Q: What does r²SCAN give for an O vacancy with added NH near the interface of amorphous SiO₂ on amorphous InGaZnO₄ (6.4 Å deep in a-InGaZnO₄, measured from interface 1) (remark: one site in one model; a metastable level in HSE06; the glass itself may hold the carrier; the passivant doesn't stay bonded at the defect; includes a wider rearrangement of the stack; an unsure charge correction; the same calculation in HSE06 missed its lab check)?
A: The defect level (+3/+2) above EV of a-InGaZnO₄ is 1.44 eV and the defect level (+2/+1) above EV of a-InGaZnO₄ is 1.13 eV.

Q: What does TASK give for N_O near the a-Al₂O₃/a-InGaZnO₄ interface (0.2 Å deep in a-InGaZnO₄, measured from interface 1) (remark: one site in one model; a metastable level in HSE06; includes a wider rearrangement of the stack; the same calculation in HSE06 missed its lab check)?
A: The defect level (+3/+2) above EV of a-InGaZnO₄ is 1.15 eV and the defect level (+2/+1) above EV of a-InGaZnO₄ is 1.31 eV.